Computed values

[r²SCAN] intermetallic InAu₂Bi (Pmmn): Debye temperature ΘD from the average sound velocity = 141.0 K
[PBEsol] K5H4F (R-3m): Debye temperature ΘD from the average sound velocity = 318.8 K
[BEEF-vdW] intermetallic VIr₂Rh (P4/mmm): Debye temperature ΘD from the average sound velocity = 472.8 K
[PET-OMat-S (machine-learned potential)] In4GaBP6 (C222): Debye temperature ΘD from the average sound velocity = 351.5 K
[PBEsol] intermetallic InGa₂Zn (R3̄m): Debye temperature ΘD from the average sound velocity = 175.1 K
[r²SCAN] AsIrSb (P2₁/c): Debye temperature ΘD from the average sound velocity = 366.2 K
[PBEsol] intermetallic ZrAgIn (P6₃/mmc): Debye temperature ΘD from the average sound velocity = 310.6 K
[PBEsol] Mg₂ScAl₃O₈ (magnesium scandium aluminum oxide) (Cm): Debye temperature ΘD from the average sound velocity = 617.9 K
[PBEsol] B₂CdO₆Si (R3̄): Debye temperature ΘD from the average sound velocity = 658.3 K
[PBEsol] Al₂As₂InSb (P3m1): Debye temperature ΘD from the average sound velocity = 287.6 K
[PBEsol] TiTa₂Si₆ (titanium tantalum silicide) (C222): Debye temperature ΘD from the average sound velocity = 596.8 K
[BEEF-vdW] LiIrSe₂ (lithium iridium selenide) (R3̄m): Debye temperature ΘD from the average sound velocity = 224.0 K
[PBEsol] Pt2AgGa (P4/mmm): Debye temperature ΘD from the average sound velocity = 262.3 K
[PBEsol] intermetallic SrIrNi (Imma): Debye temperature ΘD from the average sound velocity = 287.1 K
[PBEsol] β-Lu₂O₇Si₂: Debye temperature ΘD from the average sound velocity = 464.8 K
[HSE06] AlGeSiZr₂ (Imm2): Debye temperature ΘD from the average sound velocity = 469.2 K
[HSE06] S₃SeTeZn₅ (Imm2): Debye temperature ΘD from the average sound velocity = 301.8 K
[MACE-MPA-0 (machine-learned potential)] CdGeO₄SnZn (Pm): Debye temperature ΘD from the average sound velocity = 228.2 K
[MACE-MPA-0 (machine-learned potential)] MgZnCd2Se4 (Cm): Debye temperature ΘD from the average sound velocity = 206.7 K
[PBEsol] CsHgF (cesium mercury fluoride) (P4/nmm): Debye temperature ΘD from the average sound velocity = 114.3 K
[LDA] AsO₃Sc (R3m): Debye temperature ΘD from the average sound velocity = 399.5 K
[r²SCAN] PtAg3 (P4/mmm): Debye temperature ΘD from the average sound velocity = 225.9 K
[HSE06] La3BiAs2 (Immm): Debye temperature ΘD from the average sound velocity = 250.0 K
[PET-OMat-S (machine-learned potential)] In3Ga2AlP6 (Pmm2): Debye temperature ΘD from the average sound velocity = 352.7 K